With DFT-HSE06, we obtain for hexagonal Ti2FeAl3 (10-10) (P63/mmc, #194) (film thickness 4.4 Å) a magnetic moment per atom of 0.81 Bohr magnetons per atom.
With r²SCAN+rVV10, we obtain for rhombohedral Pd2NiAu (11-20) (R-3m, #166) (film thickness 4.1 Å) a magnetic moment per atom of 0.41 Bohr magnetons per atom.
Calculations on tetragonal LaVNiP2 (100) (I-4m2, #119) (film thickness 5.7 Å) with DFT-r2SCAN yield a magnetic moment per atom of 0.38 Bohr magnetons per atom.
With DFT-r2SCAN, we obtain for monoclinic GdBiO4 (001) (P21/c, #14) (film thickness 7.7 Å) a magnetic moment per atom of 1.17 Bohr magnetons per atom.
With DFT-PBEsol, we obtain for rhombohedral Rh4Co (R-3m, #166) a magnetic moment per atom of 0.38 Bohr magnetons per atom.
Calculations on CrFe4Rh (F-43m) with DFT-PBEsol (remark: doubtful) yield a magnetic moment per atom of 0.91 Bohr magnetons per atom.
Calculations on tetragonal Cs2RhF4Cl2 (100) (I4/mmm, #139) (film thickness 6.9 Å) with DFT-PBEsol yield a magnetic moment per atom of 0.11 Bohr magnetons per atom.
With rVV10, we obtain for cubic MnFe4Ge3 (Im-3m, #229) a magnetic moment per atom of 0.38 Bohr magnetons per atom.
With DFT-HSE06, we obtain for monoclinic BaAgCrTe3 (P21/m, #11) a magnetic moment per atom of 0.50 Bohr magnetons per atom.
With HSE12s, we obtain for cubic Co2GaGe (110) (Fm-3m, #225) (film thickness 4.0 Å) (remark: doubtful) a magnetic moment per atom of 0.90 Bohr magnetons per atom.
With DFT-r2SCAN, we obtain for rhombohedral LaFeSi2 (11-20) (R-3m, #166) (film thickness 3.9 Å) a magnetic moment per atom of 0.67 Bohr magnetons per atom.
Calculations on monoclinic MnAlB (010) (C2/m, #12) (film thickness 4.4 Å) with DFT-PBEsol yield a magnetic moment per atom of 0.51 Bohr magnetons per atom.
With TASK, we obtain for the (100) surface of InMnF3 (Ama2) (8.1 Å film) (remark: not the ground state) a magnetic moment per atom of 1.00 Bohr magnetons per atom.
With HSE06+D3(BJ), we obtain for monoclinic Hf2VS4Te2 (C2/m, #12) a magnetic moment per atom of 0.21 Bohr magnetons per atom.
With DFT-HSE06, we obtain for rhombohedral MnNiF6 (11-20) (R-3, #148) (film thickness 7.4 Å) a magnetic moment per atom of 0.62 Bohr magnetons per atom.
With DFT-PBEsol, we obtain for a (110) thin film of NiAl5 (around 8 angstroms thick, outermost aluminum swapped out for cobalt) a magnetic moment per atom of 0.45 Bohr magnetons per atom.